* orthorhombic Rb4Pd [Pmmn]: r2SCAN+rVV10 bulk modulus K 4 GPa
* monoclinic V5W5Si6 [Cm]: r2SCAN meta-GGA bulk modulus K 245 GPa
* tetragonal HfNb2Sn [P42/mmc]: GGA-PBEsol bulk modulus K 149 GPa
* cubic SnMoO4 [P213]: r2SCAN meta-GGA bulk modulus K 20 GPa
* hexagonal Y2Re3Ru [P63/mmc]: r2SCAN meta-GGA bulk modulus K 202 GPa
* tetragonal CsSrLaNi6P6 [P4/nmm]: r2SCAN meta-GGA bulk modulus K 72 GPa
* Pt2ZnGa2 [P-3m1]: r2SCAN meta-GGA bulk modulus K 155 GPa
* monoclinic ZnGa3SnN5 [P21]: r2SCAN meta-GGA bulk modulus K 178 GPa